Q: What does r2SCAN give for neutral Ar at an interstitial site (Arᵢ) in Sc₆BiO₁₂ (R-3, No. 148) (38-atom supercell, elemental reference states) (remark: doubtful: it includes the strain energy of another functional's geometry)?
A: The formation energy is 3.6 eV.

Task: estimate the HSE06 result for a neutral Se-on-Te antisite defect (SeTe) (site 5 of 6) in MgZn₇Se₂Te₆ (P1, No. 1) (32-atom supercell, elemental reference states).
Answer: formation energy -0.6 eV